DFT results

formula; space group; case; method; remark; result
CaV2O6; C2/m; at a pressure of 1.5 GPa; PBE; doubtful; effective mass of electrons 5.88 m0
In2Ge2O7; Fd-3m; ε_biax = +1% in the (110) plane, all other strains zero; r2SCAN; -; "average nearest-neighbor distance ⟨dNN⟩ 1.955 Å; shortest center-to-vertex distance in the In coordination polyhedron 2.120 Å; longest In bond length in the first coordination shell 2.125 Å"